Simulation summary

(01$\bar{1}$)-oriented triclinic Ag$_{2}$Mo$_{2}$O$_{7}$ surface / r2SCAN meta-GGA / E$_{surf}$: 0.4 J m⁻²
(110)-oriented Sm$_{3}$InS$_{6}$ surface (#36) / r2SCAN meta-GGA / E$_{surf}$: 0.6 J m⁻²
MnFe4Ga (P3m1), (21-32) surface / r2SCAN meta-GGA / E$_{surf}$: 2.1 J m⁻²
Fe2Co13 (C2/m), (010) surface / r2SCAN meta-GGA / E$_{surf}$: 2.5 J m⁻²
Ti4VSi3 (I4/mcm), (001) surface / r2SCAN meta-GGA / E$_{surf}$: 2.2 J m⁻²
(113)-oriented Pd$_{6}$Pt$_{3}$Ga surface (#11) / r2SCAN meta-GGA / E$_{surf}$: 1.5 J m⁻²
(100)-oriented Sr$_{8}$LuHf$_{7}$N$_{16}$ surface (#12) / r2SCAN meta-GGA / E$_{surf}$: 0.8 J m⁻²
(001)-oriented Bi$_{2}$P$_{4}$O$_{13}$ surface (#15) / r2SCAN meta-GGA / E$_{surf}$: 0.3 J m⁻²
(10$\bar{1}$1)-oriented KBa$_{3}$Pt$_{8}$ surface (#160) / r2SCAN meta-GGA / E$_{surf}$: 1.0 J m⁻²
(210)-oriented Sc$_{2}$ZrCo surface (#62), ISPIN = 1 / r2SCAN meta-GGA / E$_{surf}$: 1.6 J m⁻²
AuCa35N12Te18(1-20) slab (P1) / r2SCAN+rVV10 (remark: may be polar) / E$_{surf}$: 0.7 J m⁻²
Ti2VPt5 (Ibam), (011) surface / r2SCAN meta-GGA / E$_{surf}$: 2.2 J m⁻²
(110)-oriented WMn$_{2}$B$_{4}$ surface (#71) / r2SCAN meta-GGA / E$_{surf}$: 2.0 J m⁻²
(310)-oriented CoIr$_{4}$ surface (#87) / r2SCAN meta-GGA / E$_{surf}$: 3.1 J m⁻²
Ta2CrB2 (P4/mbm), (211) surface, no spin / r2SCAN meta-GGA / E$_{surf}$: 3.8 J m⁻²
(010)-oriented BaAg$_{2}$In$_{2}$ surface (#62) / r2SCAN meta-GGA / E$_{surf}$: 0.7 J m⁻²